Task: estimate the r²SCAN+rVV10//rev-vdW-DF2 result for SiClI₂(ads) → SiClI(ads) + I(ads) on NiSi(111) with mixed Ni/Si termination (remark: the same calculation in rev-vdW-DF2 missed its lab check).
Answer: activation energy from the adsorbed reactant 0.06 eV

Task: estimate the r²SCAN+rVV10 on rescaled rev-vdW-DF2 geometries result for As_Mo defect at a depth of 2.3 Å in Mo/Si-terminated tetragonal MoSi₂(110) (As does not stay on-site when relaxed) (remark: the same calculation in rev-vdW-DF2 missed its lab check on pure metals; metastable, as a structure with a displaced host atom lies lower).
Answer: formation energy of substitutional As at the Mo site relative to AsH₃(g) − 3/2 H₂(g) and Mo(s) 4.00 eV and impurity segregation energy, E(this site) − E(same site type 4.6 Å deep) -1.08 eV

Q: What does LC-ωPBE-D3(BJ)/SMD//B3LYP-D4 give for the aqueous cleavage of the Si-N bond of Si(OH)3-NHBH2 (a cluster model of SiBN) by water (helped by H3PO4) (3 further explicit waters, etchant at 1 mol/L, direct path with no adduct) (remark: this method missed its lab check)?
A: The ΔG of the reactant complex vs. separated reactants (25 °C) is 26.5 kJ mol⁻¹, the Gibbs energy of activation Δ‡G at 25 °C referenced to the separated reactants (Si–O bond making, Si–N bond breaking) is 95.7 kJ mol⁻¹ and the relative Gibbs energy of the post-reaction complex (25 °C, separated reactants as zero) is -15.3 kJ mol⁻¹.

Q: What does optB88-vdW//r²SCAN+rVV10 give for the reaction [C2H3O2]* + HfCpCl3 → Cl* + [C2H3O2]Hf(C5H5)Cl2* (HfCpCl3 = trichloro(cyclopentadienyl)hafnium) at a full inhibitor layer of acetic acid (bound by AcOH → C2H3O2* + ½ H2; 7.6 per nm²) on clean Ru(0001) (surface cell area 1.57 nm²) (remark: not checked against measurements; a higher saddle may lie on the way)?
A: The ETS relative to the separated reactants is 1.88 eV and the ΔE‡ (from the adsorbed state) is 2.44 eV.

Q: What does B2GP-PLYP-D3(BJ)//ωB97X-D3(BJ) give for the gas-phase dissociation Mo(EtCp)2H2 → Mo(EtCp)2H + H (remark: not checked against measurements)?
A: The bond dissociation energy (BDE) at 0 K is 2.89 eV.

Task: estimate the harmonic transition-state theory on RPBE//rev-vdW-DF2 result for CH₃CCHCCH(ads) → CH₂CCHCCH(ads) + H(ads) on CoAl(110) with mixed Al/Co termination.
Answer: log10 of the forward rate coefficient in s⁻¹ at 200 °C 3.7, log10 of the forward rate coefficient in s⁻¹ at 300 °C 5.2, log10 of the forward rate coefficient in s⁻¹ at 400 °C 6.3 and log10 of the reverse rate constant in s⁻¹ at 300 °C, per site at unit coverages 3.1

Q: What does HSE06 hybrid DFT give for Cd_Ga in GaN (chemical potentials referenced to the elemental phases) (remark: not checked against measurements)?
A: The defect formation energy with EF halfway between the VBM and CBM is 3.44 eV, the q minimizing the formation energy E_f(q) at EF = Eg/2 above the VBM is -1 e, the formation energy in the 0 charge state with the Fermi level at the valence band maximum is 4.54 eV and the formation energy in the -1 charge state with the Fermi level at the valence band maximum is 5.04 eV.

Q: What does r2SCAN meta-GGA give for monoclinic (P21/c) Hf0.5Zr0.5O2 with Cd on 6.25% of the cation sites and compensating vacancies on 3.12% of the O sites (stress-free, one quasi-random Hf15Zr15Cd2O62 cell) (remark: not checked against measurements)?
A: The smallest of the three pseudocubic lattice parameters is 5.144 angstrom, the intermediate edge length of the pseudocubic cell is 5.214 angstrom and the length of the longest pseudocubic cell edge is 5.323 angstrom.